Compound & Symmetry & Case & Functional & Remark & Principal ¹⁷O hyperfine value (smallest in size) [MHz] & Principal ¹⁷O hyperfine value (middle in size) [MHz] & Principal ¹⁷O hyperfine value (largest in size) [MHz] & Core-polarization part of the isotropic ¹⁷O hyperfine coupling [MHz] \\
\hline
antiferrodistortive STO & - & Mg dopant on a Ti site, charge -1, spin 1/2, about C1 symmetry, nucleus: O with 2 Ti at 1.88 to 2.03 Å and 2 Sr at 2.63 to 2.66 Å, 2.77 Å from the atom with the most spin & HSE06 hybrid DFT & this charge is never the stable one; some of the distortion may be the host's own & 0.90 & 1.61 & -7.77 & 2.26 \\
m-hafnia & - & Ni dopant on a Hf site, charge -2, spin 1, about C1 symmetry, nucleus: O with 2 Hf at 2.00 to 2.06 Å and 1 Ni at 2.09 Å, 2.09 Å from the atom with the most spin & HSE06 hybrid DFT & - & -16.7 & -16.8 & -27.8 & 2.11 \\
zircon-type hafnium silicate & - & oxygen divacancy, charge +1, spin 1/2, about C2v symmetry, nucleus: O with 1 Si at 1.65 Å and 2 Hf at 2.10 to 2.25 Å, 3.81 Å from the atom with the most spin, mean of 2 alike & HSE06 hybrid DFT & - & -2.62 & -2.75 & -7.15 & 0.54 \\
quartz (silica) & P3221 & O vacancy adjacent to a B dopant on a Si site, charge 0, spin 1/2, about C1 symmetry, nucleus: O with 2 Si at 1.61 to 1.62 Å, 1.62 Å from the atom with the most spin, the lower in isotropic coupling's size of 2 such & HSE06 hybrid DFT & - & -83.7 & -84.7 & -106 & 3.84 \\
wurtzite zinc oxide & - & Zn vacancy adjacent to a Cu dopant on a Zn site, charge 0, spin 3/2, about C1 symmetry, nucleus: O with 1 Cu at 1.94 Å and 3 Zn at 1.94 to 2.01 Å, 1.94 Å from the atom with the most spin & HSE06 hybrid DFT & sensitive to the k-mesh & 0.91 & -4.30 & -6.83 & 3.47 \\
HfZrO4 (HZO) & Pc & La dopant on a Hf site, polar orthorhombic phase, Hf and Zr in alternate (001) planes, charge +2, spin 3/2, about C1 symmetry, nucleus: O with 1 O at 2.08 Å, 1 Hf at 2.11 Å, 1 Zr at 2.11 Å and 1 La at 2.32 Å, 5.2 Å from the atom with the most spin & HSE06 hybrid DFT & a lower, rearranged state exists; the defect's images may have set the spin's place & 8.71 & 8.98 & -77.3 & 24.8 \\
α-aluminum oxide & - & O vacancy adjacent to a Ge dopant on an Al site, charge -2, spin 1/2, about C1 symmetry, nucleus: O with 4 Al at 1.86 to 1.96 Å, 3.0 Å from the atom with the most spin & HSE06 hybrid DFT & - & -21.2 & -21.3 & -28.2 & 1.35 \\
bixbyite indium(III) oxide & Ia-3 & O vacancy, charge +1, spin 1/2, about C1 symmetry, nucleus: O with 4 In at 2.15 to 2.28 Å, 2.15 Å from the atom with the most spin & HSE06 hybrid DFT & probably depends on the cell's size & -66.5 & -67.4 & -83.7 & 2.68 \\
rocksalt magnesium oxide & - & oxygen–magnesium divacancy, charge -1, spin 1/2, about C4v symmetry, nucleus: O with 6 Mg at 2.09 to 2.11 Å, 6.33 Å from the atom with the most spin, mean of 4 alike & HSE06 hybrid DFT & - & -1.16 & -1.19 & -1.53 & 0.03 \\
rutile tin dioxide & - & Mg dopant on a Sn site, charge -1, spin 1/2, about Cs symmetry, nucleus: O with 2 Sn at 2.14 to 2.17 Å and 1 Mg at 2.20 Å, with the most spin & HSE06 hybrid DFT & - & 79.6 & 82.7 & -314 & 113 \\
sinoite (disilicon dinitride oxide) & - & Si vacancy adjacent to antisite O on the N sublattice, charge 0, spin 1/2, about C1 symmetry, nucleus: O with 2 Si at 1.62 to 1.64 Å, 2.73 Å from the atom with the most spin & HSE06 hybrid DFT & - & -12.2 & -12.4 & -19.6 & 1.49 \\
InGaZnO4 (IGZO) & P2/m & Pt dopant on a Ga site, Ga and Zn ordered in rows, charge 0, spin 1/2, about Cs symmetry, nucleus: O with 2 Zn at 1.97 Å, 1 Ga at 2.02 Å and 1 Pt at 2.18 Å, 2.18 Å from the atom with the most spin & HSE06 hybrid DFT & - & -65.3 & -65.8 & -181 & 32.3 \\